reaction Pt(CH2CHCH2)2* → Pt(CH2CHCH2)* + CH2CHCH2* on Si-terminated PtSi(011) (axes b < a < c) precovered with 15.8 Si per nm², A = 1.58 nm² by r²SCAN+rVV10//rev-vdW-DF2 (remark: the same calculation in rev-vdW-DF2 missed its lab check on clean surfaces' barriers; the barrier may be far too high, as the path may not begin at the reactant's lowest pose; the surface itself rearranges; the search may have missed a lower arrangement of the layer; it binds differently on the clean surface) => energy of the transition state less that on the clean surface, both relative to the gas 1.49 eV
α-Al2O3, arsenic substituting for oxygen, spin magnetic moments of 0 and 1 μB in charge states +5 and +4, respectively by DD-r²SCAN (remark: it has rearranged away from the named sites; an unsure charge correction; such values missed their lab check) => vertical emission energy if radiative (electron capture at charge +5) 5.76 eV, vertical photoionization energy (electron release from charge +4) 8.40 eV, vertical emission energy if radiative (hole capture at charge +4) 1.75 eV, vertical photoionization energy (hole release from charge +5) 4.39 eV
third transition state for Si–O bond cleavage in Si(OH)3-OSi(OH)3 (SiO2 cluster model) by HF in water, 6 further explicit waters, etchant at 1 mol/L, associative path; at this point: Si-O breaks by ωB97M-V/SMD//B3LYP-D4 => Si-O Wiberg bond order (bond to the leaving group) 0.21, intrinsic atomic orbital charge on the central Si 1.96 e, intrinsic atomic orbital charge on the leaving O -0.88 e
Ti(CH3)Cl3 + SiH2I2 → TiCl3I + SiH2ICH3 (gas-phase ligand exchange) by transition-state theory with Eckart tunneling on ωB97M-V//ωB97X-D3(BJ) (remark: not checked against measurements) => log10 of the rate constant in cm³ molecule⁻¹ s⁻¹ (100 °C, high-pressure limit) -33.7, log10 of the rate constant in cm³ molecule⁻¹ s⁻¹ (200 °C, high-pressure limit) -30.1, log10 of the rate constant in cm³ molecule⁻¹ s⁻¹ (300 °C, high-pressure limit) -27.7, log10 of the rate constant in cm³ molecule⁻¹ s⁻¹ (400 °C, high-pressure limit) -26.0
Ga2O3 in the amorphous phase, O atom (bonded to 3 Ga; 2.61 Å from the defect) at an O vacancy holding two H (charge +2; as one H on metal and a hydroxyl; the missing O was bonded to 3 Ga; nearest metals Ga at 1.7 Å, Ga at 2.1 Å, Ga at 2.9 Å, Ga at 3.3 Å and Ga at 3.4 Å) by r2SCAN (remark: such values missed their lab check; a learned potential made the glass) => quadrupole coupling C_Q of ¹⁷O 5.68 MHz, field-gradient asymmetry η 0.46
H interstitial near Si3N4 on both polar faces of Al0.25Ga0.75N, 0.1 Å deep in a-Si3N4 from interface 2 with the (000-1) N face of Al0.25Ga0.75N, coordination 1 N (q = +1), 1 Si (q = -1) by r2SCAN (remark: one site in one model; one charge is only metastable; the H stays a proton, with its electrons on the stack's own atoms; the same calculation in HSE06 missed its lab check) => transition level above valence band of Al0.25Ga0.75N (+1/0) 3.07 eV
amorphous In-Ga-Zn-O (In:Ga:Zn = 1:1:4), Zn atom (bonded to 4 O at 1.95 to 2.05 Å) (the 2nd highest in coupling of 3 such), no defects, quench #5 by r2SCAN (remark: such values missed their lab check; a learned potential made the glass; the sign means little, as η is near 1) => quadrupole coupling C_Q of ⁶⁷Zn 14.2 MHz, field-gradient asymmetry η 0.92
SiFI* on Si-terminated HfSi(210) (cell axes b < c < a) by rev-vdW-DF2 (remark: this method missed its lab check) => formation energy (against HF(g), SiH4(g), HI(g) and H2(g)) -3.03 eV
perfect fcc lattice of copper, tension normal to (11-1) at 0 K, lateral lattice fixed, no shear, smallest cell so no slip is possible, tensile stress positive by RPBE => normal stress (at 18% strain) 18.4 GPa, normal stress (at 21% strain) 18.8 GPa, normal stress (at 21.75% strain) 18.8 GPa, normal stress (at 22.5% strain) 18.8 GPa, normal stress (at 24% strain) 18.7 GPa, normal stress (at 27% strain) 18.0 GPa
monoclinic ZrO2 in P21/c, Cl on O's site next to Y on Zr's site, charge +1, spin 1/2, on the O site with 3 Zr at a mean 2.09 Å, about C1 symmetry, nucleus: Cl with 2 O at 2.37 to 2.70 Å, 3 Zr at 2.47 to 3.03 Å and 1 Y at 2.74 Å, part of the defect, 2.37 Å from the atom with the most spin by PBEsol on HSE06 geometries (remark: this charge is never the stable one) => net spin on the atom (in its Voronoi cell) 0.166 electrons
a Si dangling bond (backed by two Si and one Ge) near the interface of SiO2 on Si0.5Ge0.5(001) strained to Si, 0.8 Å into the Si0.5Ge0.5 from interface 2, total charge 0, reaction: Si-H + NH3 → Si-NH2 + H2 by r²SCAN+rVV10 (remark: one path at one site in one model; may include a change elsewhere in the stack; not checked against measurements) => energy of the initial state relative to the neutral passivated site alone and NH3 in the gas 0.45 eV, energy of the transition state relative to the neutral passivated site alone and NH3 in the gas 1.48 eV, energy of the final state relative to the neutral passivated site alone and NH3 in the gas 0.40 eV
gaseous SbPhCl2, name: dichloro(phenyl)antimony by binary-encounter-Bethe (BEB) theory on G0W0 levels//ωB97X-D3(BJ) (remark: not checked against measurements) => electron-impact ionization rate coefficient (Maxwellian electrons, kT = 2 eV) 7.6e-16 m³/s, electron-impact ionization rate coefficient (Maxwellian electrons, kT = 3 eV) 6e-15 m³/s, electron-impact ionization rate coefficient (Maxwellian electrons, kT = 5 eV) 3.8e-14 m³/s, electron-impact ionization rate coefficient (Maxwellian electrons, kT = 10 eV) 1.9e-13 m³/s
CH3CH2OH(ads) → CH2CH2OH(ads) + H(ads) on chd-precovered (1.9 nm⁻²) Ru(0001), 1.59 nm² cell, chd: 1,3-cyclohexadiene by rev-vdW-DF2 => C-H distance in the transition state (breaking bond) 1.52 Å, magnitude of the transition state's imaginary frequency (rigid slab) 979 cm-1, net Bader charge on the adsorbate in the transition state -0.19 e, zero-point correction to the forward barrier -0.15 eV
initially clean, unterminated 4H-SiC(11-20) after adsorbing 3.7 nm⁻² of H, removal of one surface atom as SiH(g), cell area 1.07 nm² by RPBE//r²SCAN+rVV10 (remark: not checked against measurements; an upper bound) => removal energy (at the easiest site found, with any ligands taken from the surface) 8.15 eV
C on N's site with added H near the interface of SiO2 on the polar faces of GaN, 3.9 Å deep in GaN, interface 1, Ga-face (0001) GaN/SiO2 by r2SCAN (remark: one site in one model; shallow levels aren't counted) => stable charge across the gap of GaN 0.00 e
gallium antimonide GaSb in F-43m, pure shear stress on the (111) plane in the [-1-12] direction by r2SCAN => distance between the Ga-Sb neighbours that the load stretches most (at 17.5% shear strain) 2.707 Å, distance between the Ga-Sb neighbours that the load stretches most (at 21% shear strain) 2.732 Å, distance between the Ga-Sb neighbours that the load stretches most (at 24.5% shear strain) 2.763 Å, distance between the Ga-Sb neighbours that the load stretches most (at 26.8% shear strain) 2.786 Å, distance between the Ga-Sb neighbours that the load stretches most (at 28% shear strain) 2.800 Å, distance between the Ga-Sb neighbours that the load stretches most (at 29.8% shear strain) 2.820 Å
zinc-blende CdTe in F-43m, I on Te's site by r²SCAN+rVV10 with HSE06 band edges (remark: this method missed its lab check) => highest stable charge 1 e, lowest stable charge 0.00 e
single manganese solute atom on a substitutional site 0.7 Å below the (111) surface of molybdenum by BEEF-vdW on rescaled rev-vdW-DF2 geometries (remark: the same calculation in rev-vdW-DF2 missed its lab check on pure metals) => substitution energy (Mn taken from a free Mn atom, Mo returned to solid Mo) -3.20 eV, segregation energy (from the like site 5.2 Å deep, negative if this site is favored) -0.46 eV
initially bare Rh(111), after adsorbing 8.0 S per nm², removal of one surface atom as Rh(g), 0.75 nm² cell by rev-vdW-DF2//r²SCAN+rVV10 (remark: not checked against measurements; an upper bound; r2SCAN+rVV10's magnetism here may be an artefact) => removal energy (at the easiest site found, with any ligands taken from the surface) 7.05 eV
initially bare NiSi(010), in the setting Pnma, whose b is the shortest axis, after adsorbing 14.2 Br per nm², removal of one surface atom as SiBr4(g), 1.13 nm² cell by RPBE//r²SCAN+rVV10 (remark: not checked against measurements; a rebuilt layer, which a real surface needn't reach; an upper bound; the starting surface has a lower form) => removal energy (at the easiest site found, with any ligands taken from the surface) -0.78 eV
MoSi2 in I4/mmm, antisite disorder, long-range order parameter 0.76, where 1 is ordered and 0 random, begun with parallel moments by PBEsol (remark: relaxed without spin) => shortest distance from Mo to the nearest Mo 2.47 Å, shortest distance from Mo to the nearest Si 2.32 Å, shortest distance from Si to the nearest Si 2.30 Å
SiH3N(CH3)2* → SiH2N(CH3)2* + H*, Co/Si-terminated CoSi(100), 3.2 Me-amd nm⁻² precoverage, 1.56 nm² cell, Me-amd: N,N'-dimethylacetamidinate by r²SCAN+rVV10//rev-vdW-DF2 (remark: the same calculation in rev-vdW-DF2 missed its lab check on clean surfaces' barriers; the layer has a lower arrangement that the search missed; any barrier to entering the layer is left out; the slab's lower magnetic state isn't used) => energy of the transition state relative to the gas-phase reactant -0.55 eV
TaN in P-6m2, Be on Ta's site, rich limits set by the pure elements or spontaneous vacancies, ignoring other compounds by r2SCAN (remark: not checked against measurements) => solution energy (Ta-rich, Be from bulk Be) 3.69 eV, solution energy (N-rich, Be from bulk Be) 1.04 eV
the reaction SiN(C(CH3)(NCH3))(CH3)* → Me-amd* + Si* on Co(0001), Me-amd: N,N'-dimethylacetamidinate by RPBE//rev-vdW-DF2 (remark: not checked against measurements) => reaction energy (each species adsorbed separately) 0.60 eV